| Compound | Symmetry | Case | Method | Result |
|---|---|---|---|---|
| Cs2RbF3 | I4/mmm | - | DFT-PBE | lowest optical phonon at the zone centre (negative if imaginary) 37.58 cm⁻¹; mean electronic relative permittivity 2.223 |
| monoclinic Ag$_{3}$KSe$_{2}$ | C2/m, monoclinic | - | DFT-r2SCAN | calculated smallest direct gap 0.383 eV |
| monoclinic CdGe$_{2}$O$_{7}$Sn | C2, monoclinic | biaxial ε$_{∥}$ = -1.6%, (001) plane | DFT-r2SCAN | longest distance from Sn to its first shell of neighbours 2.091 Å; strain normal to the (001) plane 1.682 % |
| rhombohedral In$_{2}$N$_{7}$Sc$_{3}$Y$_{2}$ | R3m, rhombohedral | (0001)-plane biaxial strain: +1%, cell clamped out of plane | DFT-PBEsol | mean electron effective mass 0.44 m_e |